Calculated properties

| compound | case | functional | remark | result |
|---|---|---|---|---|
| F-covered Ru(10-10) (1.1 F atoms per nm² on the terrace) | etch step *RuO2F + *F → RuO2F2(g) (the Ru is an adatom, and takes F from the terrace), 0.92 nm² surface cell | rev-vdW-DF2//r2SCAN+rVV10 | not checked against measurements; a higher saddle may lie on the way; its electronic state is in doubt; r2SCAN+rVV10's magnetism here may be an artefact | backward barrier from the adsorbed product state 0.21 eV |
| clean AlN(0001)-2×2 with Al adatoms | reaction AsH3(g) → AsH2* + H* (dissociative adsorption; AsH2 goes to the Al rest atom and H to the Al adatom) at an adatom and the nearest rest atom (bare Al and bare Al), 1.00 nm² cell | HSE06-D3(BJ)//r2SCAN+rVV10 | r2SCAN+rVV10 missed its lab check on barriers; one fragment hasn't reached its own site; other bonds change too | activation energy of the backward reaction 1.53 eV |
| •Si≡(Ge,O,Si) dangling bond near the interface of the HfO2/SiO2/Si0.5Ge0.5(001) stack with the Si0.5Ge0.5 strained to Si | 0.7 Å into the Si0.5Ge0.5 from interface 1, the upper (001) face of Si0.5Ge0.5 against SiO2, total charge 0, reaction: Si-H → H in one of that atom's back bonds | RPBE | one path at one site in one model; the end is hardly a minimum; the same calculation in HSE06 missed its lab check | reverse energy barrier 0.01 eV; energy difference between final and initial states, E_f − Ei 1.97 eV |
| H-covered Ge(111) with one adatom bound to each topmost Ge | etch step (*Ge)GeF3 + HF(g) + H2O(g) → *GeH + GeF4(g) + H2O(g) (HF breaking the last Ge-Ge back bond, with H2O as the proton's relay; once the site has reacted with 2 HF), 1.25 nm² surface cell | r2SCAN+rVV10 | this method missed its lab check on barriers; a barrierless path may exist; a lower path may exist; may include the relief of strain in an etched pit; other bonds change too | backward barrier from the surface-bound products 0.63 eV |
| β-Si3N4(0001) with 6.0 surface NH2 and 6.0 surface NH species per square nanometre | reaction N-H* + N-SiHCl2* → (N)2SiHCl* + HCl (later ligand exchange; following N-H* + SiHCl3 → N-SiHCl2* + HCl; the grafted Si is bonded to one NH of the surface), 1.50 nm² surface cell | ωB97M-V//r2SCAN+rVV10 | r2SCAN+rVV10 missed its lab check on barriers; a higher saddle may lie on the way; the saddle covers only a later part of the step; the saddle covers only part of the step | backward barrier from the adsorbed products 0.38 eV |
| H/InN(0001), with the reaction site excluded from the H coverage | reaction CH3* + H* → CH4(g) (recombinative desorption) at two neighbouring top atoms (In-CH3 and In-H), θ(H) = 3/4, in-plane cell area 1.30 nm² | HSE06-D3(BJ)//r2SCAN+rVV10 | r2SCAN+rVV10 missed its lab check on barriers; its electronic state is in doubt | backward barrier from the adsorbed products 1.62 eV |
| bare tetragonal W2N(001), of the β-Mo2N type | etch step *NH + HCl(g) → Cl (on 2 W) + *NH-H (HCl splitting its H-Cl bond; once the site has reacted with 1 HCl), 1.46 nm² surface cell | rev-vdW-DF2//r2SCAN+rVV10 | not checked against measurements; a barrierless path may exist; a higher saddle may lie on the way; a lower path may exist; its electronic state is in doubt; the product is barely a minimum; the reference surface relaxed to a lower form; the saddle covers only a later part of the step; the saddle covers only part of the step; the surface is metastable, as it has a lower form | reverse activation barrier, Ea,rev -0.01 eV |
| bare 4H-SiC(11-20) | etch step CCl4(g) → CCl3 (on 1 Si) + Cl (on 1 Si), where the CCl3 is held only through its Cl, with no bond from its C to the surface (CCl4 breaking its C-Cl bond), 1.07 nm² cell | rev-vdW-DF2//r2SCAN+rVV10 | not checked against measurements; a far lower form of the product probably exists | reverse activation barrier, Ea,rev 0.00 eV |
| dangling bond on an In atom bonded to two As and one O, close to the interface of In-terminated InAs(001) with HfO2 | 0.3 Å into the InAs from interface 1, the upper cation-terminated (001) face of InAs against HfO2, total charge +1, reaction: In-H → bare In + H in a nearby bond | HSE06 | one path at one site in one model; the bonds that change differ from those named; an end point may not be fully relaxed; not checked against measurements | reverse energy barrier 0.32 eV |
| α-cristobalite SiO2(101) slab terminated by 4.9 single Si–OH groups per nm² of surface | etch step (*NH)SiF3 + HCl(g) → *NH2 + SiClF3(g) (HCl breaking the last Si-N back bond), 1.63 nm² surface cell | r2SCAN+rVV10 | this method missed its lab check on barriers; a higher saddle may lie on the way; the reference surface relaxed to a lower form; the saddle covers only a later part of the step; the saddle covers only part of the step | backward barrier from the surface-bound products 0.08 eV |
| OH/H-terminated GaAs(110) (OH on every top Ga, H on every top As) | etch step *Ga + *AsH + HF(g) + NH3(g) → *Ga-F + *AsH-H + NH3(g) (HF splitting its H-F bond over Ga and AsH, with NH3 as the proton's relay), 1.35 nm² surface cell | r2SCAN+rVV10 | not checked against measurements; other bonds change too; the surface is metastable, as it has a lower form | backward barrier from the adsorbed product state 0.48 eV |
| vacant O site near the boundary between a nitrided SiO2 film and the polar faces of the 4H polytype of SiC | 0.6 Å into the amorphous SiO2 from interface 2, the C face, (000-1), of 4H-SiC against nitrided SiO2, total charge +1, reaction: among the atoms of Si-H-C, a step that breaks C-H and forms C-Si and O-H | HISS | one path at one site in one model; a more direct path may be much lower; the products have a lower arrangement; not checked against measurements | reverse energy barrier 2.07 eV |
| β-phase Ga2O3(010) surface after hydroxylation, with areal densities of 5.8 nm⁻² for terminal OH and 5.8 nm⁻² for bridging OH | reaction O-Ga(NMe2)2* + H2O → O-Ga(NMe2)(OH)* + HNMe2 (co-reactant's ligand exchange; following O-H* + Ga(NMe2)3 → O-Ga(NMe2)2* + HNMe2; the grafted Ga is bonded to one O and one OH of the surface), 1.37 nm² surface cell | rev-vdW-DF2//r2SCAN+rVV10 | r2SCAN+rVV10 missed its lab check on barriers; a higher saddle may lie on the way; the saddle covers only a later part of the step; the saddle covers only part of the step | backward barrier from the adsorbed products 0.50 eV |
| V_O near the interface of orthorhombic Hf0.5Zr0.5O2 with its (100) face on amorphous SiO2 | 0.6 Å into the amorphous SiO2 from interface 1, total charge +2, reaction: H in the O vacancy + H on a nearby anion → the vacancy + H2 | HISS | one path at one site in one model; the climb out of an intermediate well exceeds this barrier; more than one step, with one saddle converged; the products have a lower arrangement; not checked against measurements | reverse energy barrier 0.52 eV |
| V_O defect in the interface region of GeO2 on Ge(001) | 2.1 Å into the amorphous GeO2 from interface 1, total charge 0, reaction: Ge-Ge + HF → Ge-F + H-Ge | r2SCAN | one path at one site in one model; not checked against measurements | reverse energy barrier 1.59 eV |
| clean InAs(111)B-2×2 | reaction PH3(g) → PH2* + H* (dissociative adsorption) at two atoms of one trimer (bare As and bare As), 1.92 nm² cell | r2SCAN+rVV10 | this method missed its lab check on barriers; other bonds change too | barrier for the reverse reaction 0.64 eV |
| (110) face of In0.5Ga0.5As with no preadsorbed species | etch step *Ga + *AsH2 + HF(g) → *Ga-F + AsH3(g) (HF turning AsH2 into AsH3, with its F going to Ga; once the site has reacted with 2 HF), 1.46 nm² surface cell | r2SCAN+rVV10 | not checked against measurements; a higher saddle may lie on the way; the alloy is an ordered stand-in; the saddle covers only a later part of the step; the saddle covers only part of the step | backward barrier from the surface-bound products 0.08 eV |
| bare bixbyite In2O3(111) slab | etch step ClF3(g) → ClF2 (on 1 In and 1 O) + F (on 2 In) (ClF3 breaking its Cl-F bond), 1.78 nm² surface cell | HSE06-D3(BJ)//r2SCAN+rVV10 | not checked against measurements; a lower path may exist | reverse activation barrier 2.49 eV |
| interface-adjacent O vacancy in the Al2O3/4H-SiC(0001) heterostructure | 0.5 Å into the amorphous Al2O3 from interface 2, the C face, (000-1), of 4H-SiC against Al2O3, total charge +1, reaction: H in the O vacancy → the vacancy + H on a nearby anion | HISS | one path at one site in one model; the products have a lower arrangement; not checked against measurements | reverse energy barrier 0.66 eV |
| an O vacancy near the interface of HfO2 on Si(001) | 2.7 Å into the amorphous HfO2 from interface 1, the upper (001) face of Si against HfO2, total charge 0, reaction: the O vacancy + H2 → 2 H on its cations | r2SCAN | one path at one site in one model; the H2 is bound to the site; a doubtful saddle; no saddle lies above both ends; not checked against measurements | reverse energy barrier 2.09 eV |
| Si0.5Ge0.5(100)-(2×1) with its dimer atoms each bearing one F | etch step (*Ge)(*GeF)(*Si)SiF + F(g) → (*Ge)(*GeF)SiF2 + *Si• (F• breaking the Si-Si back bond), Si site with initial d(Si–F) = 1.59 Å, d(Si–Si) = 2.36 Å, d(Si–Ge) = 2.39, 2.47 Å, 1.22 nm² supercell | RPBE//r2SCAN+rVV10 | r2SCAN+rVV10 missed its lab check on barriers; a barrierless path may exist; a structure isn't fully relaxed; its electronic state is in doubt; one random arrangement of the alloy; semilocal DFT tends to lower or remove radicals' barriers; the etchant has already bound at the start; the saddle covers only part of the step; the saddle may be that of another motion | reverse activation barrier, Ea,rev 0.81 eV |
| Si(110), with one H on each top Si atom | etch step (*Si)(*SiH)2Si(OH) + H2O(g) + NH3(g) → (*SiH)2Si(OH)2 + *SiH + NH3(g) (H2O breaking the Si-Si back bond, with NH3 as the proton's relay), 1.25 nm² cell | RPBE//r2SCAN+rVV10 | r2SCAN+rVV10 missed its lab check on barriers; a higher saddle may lie on the way; the saddle covers only a later part of the step; the saddle covers only part of the step | backward barrier from the surface-bound products 1.71 eV |
| trivalent silicon center bonded to two Si and one O near the interface of (001) silicon with a SiO2 interlayer capped by HfO2 (model 2) | 0.5 Å into the Si from interface 1, the upper (001) face of Si against SiO2, total charge 0, reaction: Si• + NH3 → Si-NH2 + H | r2SCAN+rVV10 | one path at one site in one model; the bonds that change differ from those named; the released atom ends up bonded, not free; not checked against measurements | reverse energy barrier 1.42 eV |
| TiO2(110) (rutile, chlorinated, terminal Cl: 2.6 nm⁻², bridging Cl: 2.6 nm⁻²) | etch step *TiCl2 + *O + HF(g) + H2O(g) → *TiCl2-F + *O-H + H2O(g), where F is shared with Ti (HF splitting its H-F bond over TiCl2 and O, with H2O as the proton's relay), site containing one Ti center with initial ligands O (1.83, 1.84, 1.96, 2.01 Å) and Cl (2.47, 2.50 Å), 1.15 nm² slab cell | r2SCAN+rVV10 | not checked against measurements; a barrierless path may exist; a higher saddle may lie on the way; includes the strain of a crowded layer; other bonds change too; sensitive to the slab's thickness; the barrier may be largely the molecule's release from another site; the product isn't quite the equation's; the saddle covers only a later part of the step; the saddle covers only part of the step | backward barrier from the adsorbed product state 0.23 eV |